1. Pd$_{14}$SnTe (P4/mmm): r2SCAN states at the Fermi level 0.76 per eV per atom
2. Rh$_4$GaGe$_3$ (R3): r2SCAN states at the Fermi level 0.61 per eV per atom
3. TiMn$_4$Al$_3$ (P4/mmm): r2SCAN states at the Fermi level 0.52 per eV per atom
4. PdAu5Zn6 (Immm): r2SCAN states at the Fermi level 0.24 per eV per atom
5. Nb$_6$MnSn (Pm$\bar{3}$): r2SCAN states at the Fermi level 0.90 per eV per atom
6. V3PtC (Pm-3m): r2SCAN states at the Fermi level 0.57 per eV per atom
7. La$_2$PdCu$_3$ (Pmm2): r2SCAN states at the Fermi level 0.70 per eV per atom
8. Zr4CuC2 (Cmcm): r2SCAN states at the Fermi level 0.59 per eV per atom
9. Sc$_3$Ni$_2$Zn$_4$ (C2/m): r2SCAN states at the Fermi level 0.57 per eV per atom
10. La$_2$Ni$_2$Zn (C2/c): r2SCAN states at the Fermi level 0.66 per eV per atom
11. Y2NiGe2 (C2/m): r2SCAN states at the Fermi level 0.49 per eV per atom
12. Sr$_2$Ni$_3$IrAs$_4$ (P$\bar{4}$m2): r2SCAN states at the Fermi level 0.57 per eV per atom